Simulation summary

transition-state theory on optB88-vdW//r2SCAN+rVV10 (no better than guessing on published processes) run on pristine Cu(111) compared to a-SiO2 with a surface OH density of 4.1 per nm², initial uptake of tetrakis(ethylmethylamido)hafnium after the inhibitor acetylacetone (enol) (100 Pa; a layer with a one-molecule gap in each cell wherever it stays), under 10 Pa of precursor (remark: r2SCAN+rVV10 missed its lab check on sticking probabilities; first steps on ideal surfaces, not a film's selectivity; one patch of a glass that a learned potential made; the slab has a lower form; this approach missed its lab check on selectivity; uptake on Cu(111) is rough; uptake on SiO2 may be too high) finished: orders of magnitude by which uptake on Cu(111) is faster than on SiO2 at 150 °C = 0.0, orders of magnitude by which uptake on Cu(111) is faster than on SiO2 at 250 °C = 0.0, orders of magnitude by which uptake on Cu(111) is faster than on SiO2 at 350 °C = -0.3